Computed values

According to r2SCAN+rVV10, a 3-atom Bi cluster on the β-Si3N4(10-10) surface terminated by 4.5 NH2 and 4.5 NH per nm² (unreacted with the surface) (remark: this method missed its lab check) has a relative energy of the upright or heaped isomer with respect to the flat-lying isomer of -0.12 eV.

At the r2SCAN+rVV10 level, Ni_5 cluster on the clean RuO2(110) surface (unreacted with the surface) (remark: this method missed its lab check; the slab's magnetism may be an artefact) shows a relative energy of the upright or heaped isomer with respect to the flat-lying isomer of -0.03 eV.

At the DFT-PBEsol level, adsorbed Fe cluster of size n = 5 on Rh(111) (unreacted with the surface) (remark: the same calculation in r2SCAN+rVV10 missed its lab check; its magnetic state differs between methods) shows a relative energy of the upright or heaped isomer with respect to the flat-lying isomer of 0.89 eV.

At the HSE06+D3(BJ)//r2SCAN+rVV10 level, ZnO(10-10)-supported Zn_2 (clean surface, wurtzite phase) (unreacted with the surface) (remark: the same calculation in r2SCAN+rVV10 missed its lab check) shows a relative energy of the upright or heaped isomer with respect to the flat-lying isomer of 0.38 eV.

According to r2SCAN+rVV10, a 6-atom Mn cluster on TiN(111), with a full layer of F in the places of the next N (unreacted with the surface) (remark: this method missed its lab check; a larger cell may hold a lower, longer shape; rests on an intact structure that is metastable against reacting with the surface; an idealized termination) has a relative energy of the upright or heaped isomer with respect to the flat-lying isomer of -1.15 eV.

According to DFT-PBEsol, adsorbed Sn cluster of size n = 6 on Pt(111) (unreacted with the surface) (remark: the same calculation in r2SCAN+rVV10 missed its lab check; a larger cell may hold a lower, longer shape) has a relative energy of the upright or heaped isomer with respect to the flat-lying isomer of 1.72 eV.

According to rev-vdW-DF2, a 4-atom Sb cluster on bare Ge(100), with buckled dimers (p(2×2)) (unreacted with the surface) (remark: the same calculation in r2SCAN+rVV10 missed its lab check) has a relative energy of the upright or heaped isomer with respect to the flat-lying isomer of 0.22 eV.

According to rev-vdW-DF2, a 3-atom Rh cluster on Si(111), with one CH3 on each top Si atom (unreacted with the surface) (remark: the same calculation in r2SCAN+rVV10 missed its lab check; may include a change of the surface itself; an atom lies within the surface; the lowest form lies wholly beneath the top layer; the two forms lie at unlike depths, so it's no preference of shape; the flat form may be barely stable, or a saddle; the flat form isn't level) has a relative energy of the upright or heaped isomer with respect to the flat-lying isomer of 8.25 eV.